YRh2Sb2 in No. 129 by r2SCAN → zz component of the Y electric-field-gradient tensor in its principal axis system 1.98 ×10²¹ V/m², asymmetry parameter of the electric field gradient at Y 0.00
PuNi3-type NdIr3 by r2SCAN → average partial charge on neodymium by Bader partitioning 1.64 e, average partial charge on iridium by Bader partitioning -0.55 e
MnPu2N2Te2 in No. 12 by r2SCAN → magnetic moment per atom 1.86 μB/atom
Ni2SbTe in No. 187 by r2SCAN → colour parameter L* 81, CIELAB a* -2, CIELAB b* 20, CIELAB chroma C* 20
Ag5Bi2F12 in No. 12 by r2SCAN → conduction-band density-of-states effective mass 4.9 m0, electron effective density of states (Nc) at room temperature 2.7e+20 per cm³, E(next same-spin CB) − E(lowest CB) 0.84 eV, separation between the spin-up and spin-down conduction band minima 0.89 eV, hole eff. mass 5.0 m0, m_h* (DOS) 6.7 m0
ZnNiMoO(PO4)2 in No. 62 by r2SCAN+U → number of electrons in occupied 3p states per P atom 1.0, VBM-referenced center of mass of the occupied P 3p partial DOS -7.09 eV, number of electrons in occupied 2p states per O atom 5.1, VBM-referenced center of mass of the occupied O 2p partial DOS -4.80 eV
CaGe3 in No. 139 by r2SCAN → imaginary dielectric function ε_2 (interband only) at 0.5 eV 174, imaginary dielectric function ε_2 (interband only) at 0.75 eV 66, imaginary dielectric function ε_2 (interband only) at 1 eV 44, imaginary dielectric function ε_2 (interband only) at 1.25 eV 36, imaginary dielectric function ε_2 (interband only) at 1.5 eV 27, imaginary dielectric function ε_2 (interband only) at 2 eV 18
Tm6FeSb2 in No. 189 by r2SCAN+rVV10 → ratio of absorption cross-section to particle volume for a small sphere suspended in water at wavelengths of 400 to 700 nm 17 μm²/μm³, ratio of absorption cross-section to particle volume for a small sphere suspended in water at wavelengths of 700 to 1350 nm 6.5 μm²/μm³
Cd2AuPuO6 in No. 12 by r2SCAN+U → average partial charge on cadmium by Bader partitioning 1.33 e, average partial charge on gold by Bader partitioning 1.17 e, average partial charge on plutonium by Bader partitioning 2.56 e, average partial charge on oxygen by Bader partitioning -1.07 e
KIrF6 in No. 148, 193Ir Mössbauer resonance by r2SCAN → δ(Ir) relative to metallic Ir -0.38 mm/s
La4Ni2Al5 in No. 10 by r2SCAN → E_form -0.30 eV per atom
KTl4Cl5 in Immm by r2SCAN → r2SCAN gap without SOC 2.93 eV